Calculated properties

r²SCAN+rVV10 run on orthorhombic CuLaBaTeSe2 (Cmcm, no. 63) finished: average Bader charge of Ba = 1.45 e, average Bader charge of La = 1.79 e, average Bader charge of Cu = 0.22 e, average Bader charge of Te = -1.06 e, average Bader charge of Se = -1.20 e
r2SCAN run on tetragonal PtPd4FeP (P4/mmm, no. 123) finished: average Bader charge of Fe = 0.92 e, average Bader charge of Pd = -0.10 e, average Bader charge of Pt = -0.61 e, average Bader charge of P = 0.07 e